crystal	space group	method	remark	E_form [eV/atom]
MgZn4S4Te	R3m	DFT (r2SCAN)	-	-0.99
Ag₅Zn	#47	MACE-MPA-0 (machine-learned potential)	-	-0.02
Hf₄CN₃	#47	r²SCAN+SOC	-	-1.74
ordered Mg₀.₅Cd₀.₅SiAs₂	#82	DFT (LDA)	-	-0.20
ordered PbHg₀.₅Zn₁.₅Te₃	#156	DFT (PBEsol)	-	-0.23
Cr₂MoVN₄	#156	MACE-MPA-0 (machine-learned potential)	-	-0.60
TiTe₄	#124	DFT (PBEsol)	-	-0.45
TiRuAgPt	Pmmm	DFT (r2SCAN)	-	-0.32
Sr₃Zn₄	#71	optB88-vdW	doubtful: it includes the strain energy of another functional's geometry	-0.30
ordered Ba₀.₅Ca₀.₅Zn₀.₅Mg₀.₅	#216	optB88-vdW	-	-0.15
CdSc₂InN	#123	DFT (r2SCAN)	-	-0.80
ordered K₁.₅Rb₀.₅SnAs₂	#8	DFT (PBEsol)	-	-0.39
PbCdSn₂Se₄	#47	DFT (PBEsol)	-	-0.47
Rh₂CuAl₃	#123	LAK	-	-0.82
Ga₂AlN₂As	#156	hybrid DFT (HSE06)	-	-0.36
CsCdBiCl₆	#149	hybrid DFT (HSE06)	-	-1.40
Pb₂HfGeN₄	#8	DFT (r2SCAN)	doubtful: two programs disagree under PBEsol	-0.39
Ta₂HfNbC₂	#2	SevenNet-l3i5 (machine-learned potential)	-	-0.63
ScAg₂In₄	#123	DFT (LDA)	-	-0.24
BaVF₆	#166	hybrid DFT (HSE06)	-	-3.55
TaCo₂As₂	#164	RPA@r²SCAN	-	-0.16
HfTi₄VN₆	#156	TPSS	doubtful: it includes the strain energy of another functional's geometry	-1.66
AlZrZnSn	Pmmm	DFT (PBEsol)	-	-0.35
ordered In₀.₂Ga₀.₈P₀.₈Sb₀.₂	#8	N12	-	-0.29